Computed values

Compound	Symmetry	System	Functional	Remark	Surface formation energy [J m-2]	observed
cubic Fe7Ir	Im-3m	(110) slab	DFT-r2SCAN	-	2.5	-
cubic antiperovskite Ca3PN	-	(211) slab	r2SCAN+rVV10	-	1.2	-
tetragonal LiZn3Se4	I-42m	(114) slab	r2SCAN+rVV10	-	0.3	-
La4GeSbTe2	P2/m	(10-1) surface	r2SCAN+rVV10	-	0.7	-
rhombohedral Nb3O	R-3c	(10-11) slab	DFT-r2SCAN	-	2.1	-
hexagonal Sr2PdGa3	P-6m2	(11-24) slab	DFT-r2SCAN	-	0.8	-
hexagonal Y5Ge3	P6_3/mcm	(11-22) slab	DFT-r2SCAN	-	1.2	-
alpha-Zn2V2O7	C2/c	(011) surface	DFT-r2SCAN	-	0.6	-
Th4ZnGa3	Imm2	(001) surface	DFT-r2SCAN	-	1.0	-
orthorhombic InSn2S4	Cmmm	(201) slab	r2SCAN+rVV10	-	0.4	-
orthorhombic CoRhAs	Pnma	(001) slab	DFT-r2SCAN	-	1.5	-
orthorhombic Sr2Zn7	Cmcm	(001) slab	DFT-r2SCAN	-	0.4	-
KBaBO3	C2/m	(001) surface	DFT-r2SCAN	-	0.5	-
rhombohedral Ti4Rh3	R-3	(11-20) slab	DFT-r2SCAN	-	1.9	-
tetragonal Sc2OsPb	P4/mmm	(001) slab	r2SCAN+rVV10	-	1.1	-
monoclinic Ag2InAlSe2S2	C2	(10-1) slab	DFT-r2SCAN	perhaps lowered by a distortion	0.6	-
cubic Hf4MoIr3	Im-3m	(211) slab	DFT-r2SCAN	-	2.4	-
Cd3Te2Se	Cc	(33-1) surface	r2SCAN+rVV10	-	0.4	-
monoclinic Ba2TiOF6	Cc	(111) slab	r2SCAN+U+rVV10	-	0.7	-
triclinic Na2H4Te2O7	P-1	(011) slab	r2SCAN+rVV10	-	0.4	-
rhombohedral Bi	R-3m	(01-12) surface	r2SCAN+rVV10	-	0.4	Bi (phase not stated): mean surface energy = 0.55 J/m² (523 K, approximate value)
BiNiSe	P213	(201) surface	DFT-r2SCAN	-	0.5	-
tetragonal ZrW7	P4/mmm	(312) slab	DFT-r2SCAN	-	3.4	-
MgHg2ZnSe4	I-4	(001) surface	r2SCAN+rVV10	-	0.5	-